tetragonal intermetallic PdBe$_{12}$ (I4/mmm), r2SCAN-relaxed structure by r2SCAN + Boltzmann transport with a constant mean free path (remark: this method missed its lab check; the bands' parts of the mean Hall coefficient nearly cancel, so unequal scattering could change even its sign) → apparent carrier conc. n$_{Hall}$ at 295 K (from magnitude of avg. R$_H$) 2.34 ×10²² cm⁻³, Hall mobility per nm of mean free path at 295 K 1.29 cm²/(V s)
rhombohedral intermetallic CsGa$_7$ (R$\bar{3}$m), r2SCAN-relaxed structure by PBEsol + Boltzmann transport with a constant mean free path (remark: the same calculation in r2SCAN missed its lab check; so anisotropic that a polycrystal's value can lie far from the mean) → apparent carrier conc. n$_{Hall}$ at 295 K (from magnitude of avg. R$_H$) 0.146 ×10²² cm⁻³, Hall mobility per nm of mean free path at 295 K 9.63 cm²/(V s)
cubic intermetallic Ru$_3$Sn$_7$ (Im$\bar{3}$m), r2SCAN-relaxed structure by LAK + Boltzmann transport with a constant mean free path (remark: the same calculation in r2SCAN missed its lab check) → apparent carrier conc. n$_{Hall}$ at 295 K (from magnitude of avg. R$_H$) 0.825 ×10²² cm⁻³, Hall mobility per nm of mean free path at 295 K 2.93 cm²/(V s)
RuAl2 (I4/mmm), r2SCAN structure by r2SCAN + Boltzmann transport with a constant mean free path (remark: this method missed its lab check; its Fermi surface is small, so slight doping could change this greatly; it has a gap, or nearly one, in some functional, so may be no metal) → apparent carrier conc. n$_{Hall}$ at 295 K (from magnitude of avg. R$_H$) 0.0260 ×10²² cm⁻³, Hall mobility per nm of mean free path at 295 K 6.03 cm²/(V s)
YNi2P2 (I4/mmm), r2SCAN structure by HSE06 + Boltzmann transport with a constant mean free path (remark: the same calculation in r2SCAN missed its lab check) → apparent carrier conc. n$_{Hall}$ at 295 K (from magnitude of avg. R$_H$) 2.25 ×10²² cm⁻³, Hall mobility per nm of mean free path at 295 K 1.73 cm²/(V s)
hexagonal Sb$_3$SiZr$_5$ (P6$_3$/mcm), r2SCAN-relaxed structure by LAK + Boltzmann transport with a constant mean free path (remark: the same calculation in r2SCAN missed its lab check) → apparent carrier conc. n$_{Hall}$ at 295 K (from magnitude of avg. R$_H$) 0.402 ×10²² cm⁻³, Hall mobility per nm of mean free path at 295 K 5.53 cm²/(V s)
Al$_2$C$_3$Ti$_5$ MAX phase, r2SCAN-relaxed structure by LAK + Boltzmann transport with a constant mean free path (remark: the same calculation in r2SCAN missed its lab check; so anisotropic that a polycrystal's value can lie far from the mean) → apparent carrier conc. n$_{Hall}$ at 295 K (from magnitude of avg. R$_H$) 4.45 ×10²² cm⁻³, Hall mobility per nm of mean free path at 295 K 0.746 cm²/(V s)
LaCu2Si2 (I4/mmm), r2SCAN structure by LAK + Boltzmann transport with a constant mean free path (remark: the same calculation in r2SCAN missed its lab check) → apparent carrier conc. n$_{Hall}$ at 295 K (from magnitude of avg. R$_H$) 1.86 ×10²² cm⁻³, Hall mobility per nm of mean free path at 295 K 2.16 cm²/(V s)
hexagonal intermetallic YPdPb (P$\bar{6}$2m), r2SCAN-relaxed structure by LAK + Boltzmann transport with a constant mean free path (remark: the same calculation in r2SCAN missed its lab check; so anisotropic that a polycrystal's value can lie far from the mean) → apparent carrier conc. n$_{Hall}$ at 295 K (from magnitude of avg. R$_H$) 0.668 ×10²² cm⁻³, Hall mobility per nm of mean free path at 295 K 3.53 cm²/(V s)
cubic intermetallic Pt$_3$Ga$_7$ (Im$\bar{3}$m), r2SCAN-relaxed structure by LAK + Boltzmann transport with a constant mean free path (remark: the same calculation in r2SCAN missed its lab check; the mean Hall coefficient's sign depends on the scattering that is assumed) → apparent carrier conc. n$_{Hall}$ at 295 K (from magnitude of avg. R$_H$) 2.34 ×10²² cm⁻³, Hall mobility per nm of mean free path at 295 K 1.49 cm²/(V s)
tetragonal niobium silicide Nb$_3$Si$_2$ (P4/mbm), r2SCAN-relaxed structure by LAK + Boltzmann transport with a constant mean free path (remark: the same calculation in r2SCAN missed its lab check) → apparent carrier conc. n$_{Hall}$ at 295 K (from magnitude of avg. R$_H$) 2.64 ×10²² cm⁻³, Hall mobility per nm of mean free path at 295 K 1.80 cm²/(V s)
Re2C (P63/mmc), r2SCAN structure by r2SCAN + spin-orbit coupling + Boltzmann transport with a constant mean free path (remark: the same calculation in r2SCAN missed its lab check; so anisotropic that a polycrystal's value can lie far from the mean) → apparent carrier conc. n$_{Hall}$ at 295 K (from magnitude of avg. R$_H$) 16.3 ×10²² cm⁻³, Hall mobility per nm of mean free path at 295 K 0.345 cm²/(V s)